Computed values

AuAgO8Cl2 (R3m) (in the AuAgO8Br2 lattice) was studied in PBE+D3(BJ), where its electron effective mass equals 0.51 electron masses.
Ge3HfO8 (C2/m) was studied in LDA+U, where its electron effective mass equals 0.29 electron masses.
Within DFT (PBE), ordered AlAs0.25Sb0.75 (Cm) is found to have an electron effective mass of 0.10 electron masses.
Within DFT (r2SCAN), ordered W0.5Mo0.5S2 (Pm) (+2.25% equibiaxial strain in (001)) is found to have an electron effective mass of 0.56 electron masses.